DFT-PBE run on tetragonal AuNiPdZn (P4222) (remark: doubtful: it includes the strain energy of another functional's geometry) finished: formation energy = -0.17 eV atom⁻¹
DFT-PBE run on Na2AuNbO4 (P-6m2) finished: formation energy = -1.50 eV atom⁻¹